First-principles data

crystal, system, method, remark, result
a free-standing (011) film of 8 cation layers cut from polar orthorhombic (Pca21) HfO2, "polar axis c, at -3% biaxial strain, with 1 × (OH⁻ added on the positive face and H⁺ added on the negative face) per 35 Å² cell", HSE06 on r2SCAN+rVV10 geometries, not checked against measurements; it may have no barrier to the lower form; only metastable, "surface energy (mean of both faces, relative to the equally strained crystal and free H2O at 0 K) 1.08 J/m^2; energy relative to the bulk monoclinic (P21/c) phase without strain and free H2O at 0 K 449.2 meV per cation; total-energy change per pair of compensating surface charges, relative to the bare film, with H2O consumed (negative if favored) -4.215 eV"
unsupported 6-cation-layer ZrO2 (110) slab cleaved from the tetragonal P42/nmc phase, "planes indexed in a 3.6 × 3.6 × 5.2 Å lattice, strained by -3% along both in-plane axes, bare surfaces", PBEsol on r2SCAN+rVV10 geometries, not checked against measurements; it may have no barrier to the lower form; only metastable, "surface energy (mean of both faces, relative to the equally strained crystal) 1.63 J/m^2; energy relative to the unstrained bulk monoclinic (P21/c) phase 566.2 meV per cation; magnitude of the vacuum potential step across the slab 0.00 eV"
unsupported 8-cation-layer (110) slab cleaved from ferroelectric o-Hf0.5Zr0.5O2 (Pca21), "polarization along the c axis, alternating Hf/Zr layers, coverage of 1 HCl per 37 Å² on each surface", r2SCAN+rVV10, not checked against measurements, "surface energy (mean of both faces, relative to the crystal and free HCl at 0 K) 0.75 J/m^2; relative energy (references: bulk monoclinic P21/c and free HCl, 0 K) 255.1 meV per cation; relative energy of the parent bulk polymorph, referenced to bulk monoclinic P21/c 39.3 meV per cation; binding energy per adsorbed HCl relative to the pristine film (negative for favorable binding) -2.783 eV"